DFT results

At the PET-OMat-S (machine-learned potential) level, tetragonal Mn$_{3}$Fe$_{3}$Co$_{2}$Ni$_{2}$ (P4mm, tetragonal) shows a G$_{H}$ of 86.26 GPa, an E$_{Hill}$ of 200.5 GPa, a stiffness matrix element C11 of 247.0 GPa, a stiffness matrix element C12 of -28.10 GPa, a stiffness matrix element C13 of 71.08 GPa and a stiffness matrix element C33 of 169.8 GPa.
At the MACE-MPA-0 (machine-learned potential) level, monoclinic Co$_{8}$BC$_{3}$ (C2/m, monoclinic) shows a G$_{H}$ of 57.91 GPa, an E$_{Hill}$ of 157.5 GPa, a highest Γ-point phonon frequency of the simulation cell of 606.0 cm-1, a VRH Poisson's ratio of 0.360, a polycrystalline longitudinal sound velocity of 5.830 km s⁻¹ and a S-wave velocity of the polycrystalline material of 2.727 km s⁻¹.
At the PET-OMAD-S (machine-learned potential) level, Ti2IrSi2 (C2/m) shows a G$_{H}$ of 86.31 GPa, an E$_{Hill}$ of 221.0 GPa, a VRH Poisson's ratio of 0.280, a polycrystalline longitudinal sound velocity of 6.036 km s⁻¹, a S-wave velocity of the polycrystalline material of 3.335 km s⁻¹ and a Debye characteristic temperature from elastic data of 451.4 K.
According to MACE-MPA-0 (machine-learned potential), hexagonal Y$_{3}$NiIn$_{2}$Ga$_{3}$ (P$\bar{6}$2m, hexagonal) has a G$_{H}$ of 31.09 GPa, an E$_{Hill}$ of 81.07 GPa, a stiffness matrix element C11 of 88.98 GPa, a stiffness matrix element C12 of 49.11 GPa, a stiffness matrix element C13 of 59.27 GPa and a stiffness matrix element C33 of 117.1 GPa.
At the PBEsol level, monoclinic ScGa$_{2}$AlN$_{4}$ (Pm, monoclinic) shows a G$_{H}$ of 78.00 GPa, an E$_{Hill}$ of 203.9 GPa, a highest Γ-point phonon frequency of the simulation cell of 695.4 cm-1, a VRH Poisson's ratio of 0.307, a polycrystalline longitudinal sound velocity of 7.726 km s⁻¹ and a S-wave velocity of the polycrystalline material of 4.076 km s⁻¹.
At the r2SCAN level, monoclinic Ge$_{2}$TeS$_{3}$ (C2, monoclinic) shows a G$_{H}$ of 13.71 GPa, an E$_{Hill}$ of 33.90 GPa, a highest Γ-point phonon frequency of the simulation cell of 382.5 cm-1, a VRH Poisson's ratio of 0.236, a polycrystalline longitudinal sound velocity of 3.267 km s⁻¹ and a S-wave velocity of the polycrystalline material of 1.920 km s⁻¹.
According to r2SCAN, monoclinic In$_{2}$GaAlP$_{2}$As$_{2}$ (C2, monoclinic) has a G$_{H}$ of 40.11 GPa, an E$_{Hill}$ of 101.5 GPa, a mixing enthalpy with respect to Fmm2 Ga$_{3}$AlP$_{2}$As$_{2}$ and Fmm2 In$_{3}$AlP$_{2}$As$_{2}$ of 3.238 meV atom⁻¹, a VRH Poisson's ratio of 0.265, a calculated Vickers hardness (empirical relation) of 6.056 GPa and a polycrystalline longitudinal sound velocity of 5.202 km s⁻¹.
According to SevenNet-0 (machine-learned potential), orthorhombic Co$_{6}$Zn$_{2}$CdSi$_{3}$ (Cmmm, orthorhombic) has a G$_{H}$ of 54.50 GPa, an E$_{Hill}$ of 149.5 GPa, a highest Γ-point phonon frequency of the simulation cell of 400.2 cm-1, a mixing enthalpy with respect to P4/mmm Co$_{2}$ZnSi and P4/mmm Co$_{2}$CdSi of 21.06 meV atom⁻¹, a VRH Poisson's ratio of 0.371 and a polycrystalline longitudinal sound velocity of 5.830 km s⁻¹.
At the SevenNet-l3i5+D3(BJ) (machine-learned potential) level, Cd5Se2STe2 (Imm2) shows a G$_{H}$ of 12.07 GPa, an E$_{Hill}$ of 33.27 GPa, a highest Γ-point phonon frequency of the simulation cell of 251.4 cm-1, a mixing enthalpy with respect to Imm2 Cd$_{5}$S$_{3}$Te$_{2}$ and Imm2 Cd$_{5}$Se$_{3}$Te$_{2}$ of 0.399 meV atom⁻¹, a VRH Poisson's ratio of 0.378 and a polycrystalline longitudinal sound velocity of 3.331 km s⁻¹.
According to EAM (force field), orthorhombic Ti$_{4}$Cu$_{5}$Ag (Cmmm, orthorhombic) (remark: doubtful: it relaxed to a cell whose proportions differ from the given one's by over 8%) has a G$_{H}$ of 28.55 GPa, an E$_{Hill}$ of 78.87 GPa, a highest Γ-point phonon frequency of the simulation cell of 272.8 cm-1, a VRH Poisson's ratio of 0.381, a polycrystalline longitudinal sound velocity of 4.653 km s⁻¹ and a S-wave velocity of the polycrystalline material of 2.039 km s⁻¹.
At the EAM (force field) level, Pt2AgCu4 (R3m) shows a G$_{H}$ of 39.70 GPa, an E$_{Hill}$ of 108.9 GPa, a stiffness matrix element C11 of 226.6 GPa, a stiffness matrix element C12 of 125.0 GPa, a stiffness matrix element C13 of 91.48 GPa and a stiffness matrix element C33 of 206.5 GPa.
At the PBEsol level, monoclinic strontium pyroniobate (C2/m, monoclinic) shows a G$_{H}$ of 23.43 GPa, an E$_{Hill}$ of 64.27 GPa, a VRH Poisson's ratio of 0.371, a polycrystalline longitudinal sound velocity of 5.308 km s⁻¹ and a S-wave velocity of the polycrystalline material of 2.400 km s⁻¹.
According to PET-OMat-S (machine-learned potential), monoclinic Sc$_{2}$Fe$_{3}$RuC$_{2}$P$_{2}$ (Cm, monoclinic) has a G$_{H}$ of 85.44 GPa, an E$_{Hill}$ of 225.0 GPa, a highest Γ-point phonon frequency of the simulation cell of 973.0 cm-1, a mixing enthalpy with respect to Cmcm ScFe$_{2}$CP and Cmcm ScRu$_{2}$CP of 15.59 meV atom⁻¹, a VRH Poisson's ratio of 0.317 and a polycrystalline longitudinal sound velocity of 7.285 km s⁻¹.
According to PET-MAD-S 1.6 (machine-learned potential), Ba3LaS4 (P2/c) has a G$_{H}$ of 27.54 GPa, an E$_{Hill}$ of 70.16 GPa, a VRH Poisson's ratio of 0.274, a polycrystalline longitudinal sound velocity of 4.383 km s⁻¹, a S-wave velocity of the polycrystalline material of 2.446 km s⁻¹ and a Debye characteristic temperature from elastic data of 259.1 K.
According to r2SCAN, monoclinic CaAsP (Pm, monoclinic) (remark: doubtful: the cells may differ in a second way, such as a distortion that only some of them made, so their differences needn't come from the stated change) has a G$_{H}$ of 33.32 GPa, an E$_{Hill}$ of 82.85 GPa and a mixing enthalpy with respect to P21/m CaAs$_{2}$ and P21/m CaP$_{2}$ of 23.5 meV atom⁻¹.
At the EAM (force field) level, monoclinic Ni$_{2}$Fe$_{2}$CoPd$_{2}$ (Pm, monoclinic) shows a G$_{H}$ of 52.03 GPa, an E$_{Hill}$ of 140.5 GPa, a highest Γ-point phonon frequency of the simulation cell of 284.1 cm-1, a mixing enthalpy with respect to R3m Ni$_{2}$Fe$_{2}$Co$_{3}$ and R3m Ni$_{2}$Fe$_{2}$Pd$_{3}$ of 2.941 meV atom⁻¹, a VRH Poisson's ratio of 0.350 and a polycrystalline longitudinal sound velocity of 4.860 km s⁻¹.